{"compound": "rutile-structured TiO₂(110)/Mo(110) interface", "method": "r2SCAN+rVV10", "spacing [Å]": 1.37}
{"compound": "Na(110) on HfO2(111) (baddeleyite structure)", "method": "r2SCAN+rVV10", "spacing [Å]": 1.91}
{"compound": "LaAlO₃(112̄0)/Ir(111) interface", "method": "r2SCAN+rVV10", "spacing [Å]": 2.03}
{"compound": "Ag(111) on InTaO4(010) (wolframite structure)", "method": "r2SCAN+rVV10", "spacing [Å]": 2.16}
{"compound": "YOF(0001)/Os(0001) interface", "method": "r2SCAN+rVV10", "spacing [Å]": 2.29}
{"compound": "KBr(001)/Mg(0001) interface", "method": "r2SCAN+rVV10", "spacing [Å]": 3.37}
{"compound": "SnO₂(100)/Bi(0001) interface", "method": "r2SCAN+rVV10", "spacing [Å]": 2.31}
{"compound": "Rh(001) on LaAlO3(10−10) (rhombohedral perovskite structure)", "method": "r2SCAN+rVV10", "spacing [Å]": 1.51}